Computed values

- slab model of the monoclinic HfO2 (111) surface (P21/c, free-standing, 3 cation layers), exchange of one O for 2 F on both faces, 4 per face per 49 Å² cell: LDA on r²SCAN+rVV10 geometries (remark: not checked against measurements) E_form referenced to monoclinic P21/c bulk and free molecular HF and H2O at 0 K -407.1 meV per cation, ΔE per O → 2 F exchange vs. the bare slab (HF in, H2O out, negative if favorable) -1.844 eV
- Si(100)-(2×1) with a monolayer of hydrogen (one H on every dimerized Si), reaction Si-H* + SiH(NMe2)3 → Si-NMe2* + SiH2(NMe2)2 (ligand's swap with surface hydrogen), slab area 1.18 nm² per cell: rev-vdW-DF2//r²SCAN+rVV10 (remark: not checked against measurements) adsorption energy E_ads of the reactant (negative = exothermic) -0.59 eV, reaction energy after byproduct desorption, relative to the separated reactants 0.08 eV, relative energy of the adsorbed product state before desorption (separated reactants = 0) -0.28 eV, desorption energy E_des of the gaseous product 0.36 eV
- luzonite Ga0.75Al0.25As (P-43m, No. 215), Ta substitutional on Al (TaAl), ordered alloy: DFT-HSE06 (remark: spin-orbit coupling matters here, and is left out; less sure for a partly filled d or f shell) transition level ε(1+/0) measured from the VBM 0.68 eV, donor ionization energy (1+/0) 0.99 eV
- Ni3Si (Pm-3m), Al migration by the vacancy mechanism, on Ni's site, paired with a vacancy of Ni, rich limits set by the pure elements or spontaneous vacancies, ignoring other compounds: RPBE on r²SCAN geometries (remark: the same calculation in r2SCAN missed its lab check; an upper bound; diffusion in real samples may be far faster) activation energy for diffusion including vacancy formation in the nickel-rich limit 2.21 eV, activation energy for diffusion including vacancy formation in the silicon-rich limit 1.65 eV